Computed values

We ran DFT-r2SCAN on the (101) facet of NbSiSb (P4/nmm) (thickness t = 9.9 Å) and found that its E_vac − EF is 4.79 eV.